First-principles data

crystal	space group	case	functional	remark	workfunction [eV]
rhombohedral CuO2	R-3m	freestanding sheet, N = 4 layers	LDA+U	-	8.0
TiMoGe4	-	(110)-oriented slab, ≈8-Å-thick layer, indices in the ordered crystal's lattice basis	DFT-LDA	-	4.3
tetragonal LaIrAuGa2	P4/nmm	(100) facet, film 4.3 angstroms in thickness	vdW-DF-C09	-	3.1
tetragonal LaRuSn3	I4mm	(100) facet, film 7.1 angstroms in thickness	r²SCAN	-	4.1
SrCo2Ga2	P4/nmm	(100) surface, 6.2 Å film	r²SCAN	doubtful	3.5
tetragonal V5Pt4Ni	P4/mmm	(101) facet, film 7.9 angstroms in thickness	BEEF-vdW	-	4.7
cubic FeCoGaSi	F-43m	(110) facet, film 5.9 angstroms in thickness	GGA-PBEsol	-	5.0
TaCrGe	-	(10-10)-oriented slab, ~12 Å thick, indexed on the ordered crystal's axes, outermost Ta replaced by W	r²SCAN	doubtful	4.6